Calculated properties

| crystal | system | functional | remark | layer 1 character of the conduction-band minimum (bottom layer = 1) [%] | layer 2 character of the conduction-band minimum (bottom layer = 1) [%] | layer 3 character of the conduction-band minimum (bottom layer = 1) [%] | layer 4 character of the conduction-band minimum (bottom layer = 1) [%] |
|---|---|---|---|---|---|---|---|
| AbbA-BccB-CaaC-BccB-stacked 4-layer GaS | site order: bottom to top, uppercase = anion | HSE06 on r2SCAN+rVV10 geometries | not checked against measurements | 16 | 39 | 40 | 5 |